Calculated properties

crystal; space group; method; result
Y3Mg2Au3Zn; Amm2; DFT (r2SCAN); "absorption of a small sphere in water (400 to 700 nm) 23 μm²/μm³; absorption of a small sphere in water (700 to 1350 nm) 6.2 μm²/μm³"
AgBrCl₂; R-3m, no. 166; r2SCAN+rVV10; "mean Bader basin volume (Ag) 19.0 Å³; mean Bader basin volume (Br) 34.3 Å³; mean Bader basin volume (Cl) 26.4 Å³"
K8BaSe6; I-42m; r2SCAN+rVV10; volume 31.3 Å³ per atom
Ni₂CoTe₂; Ibam, no. 72; hybrid DFT (HSE06); calculated band gap with spin-orbit coupling 0.00 eV
Ca2Al(SO4)2ClF2·4H2O; I4/m; r2SCAN shifted to the HSE06 gap; "refractive index at long wavelengths 1.54; electronic permittivity 2.38; refractive index at 589 nm 1.55; birefringence at long wavelengths 0.051; birefringence at 589 nm 0.053; Abbe number 76"
RbPu(AsO₄)₂; P-1, no. 2; DFT (r2SCAN); "energy above hull 42 meV/atom; cohesive energy 4.62 eV/atom; density 4.63 g/cm³; formation energy with spin-orbit coupling -1.948 eV/atom"
Sc₄BiSb₂As; P2/m, no. 10; DFT (r2SCAN); "shear modulus 43.0 GPa; Young's modulus 108 GPa; Poisson ratio 0.25; density 5.97 g/cm³; hydrostatic bulk modulus 72.9 GPa; universal anisotropy index 0.73"
C₁₄H₂₃NO₂; P-1, no. 2; r2SCAN+rVV10; "nearest neighbours (H–O) 0.98 Å; nearest neighbours (C–H) 1.09 Å; nearest neighbours (C–O) 1.25 Å; nearest neighbours (C–N) 1.34 Å"
CaYAsSe; R3m, no. 160; r2SCAN+rVV10; "highest NQR line (As) 5.97 MHz; field gradient Vzz (Se) -1.44 ×10²¹ V/m²; field gradient's asymmetry (Se) 0.00"
Cs₄PbU₃S₁₂; Im-3m, no. 229; r2SCAN+rVV10; distance to the next valence band 0.00 eV
ScGa₆; P4/nbm, no. 125; DFT (r2SCAN); "interband ε2 (3 eV) 27; interband ε2 (5 eV) 6.0"
Ca₂LaZn₂Ga₂; R-3m, no. 166; DFT (r2SCAN); "unscreened plasma energy of free electrons 3.28 eV; least unscreened plasma energy over polarisations 2.98 eV; lowest plasmon 11.90 eV; plasmonic quality −ε1/ε2 at 633 nm 0.38; sunlight absorbed by an opaque piece 43 %; daylight through a 10 nm film 34 %"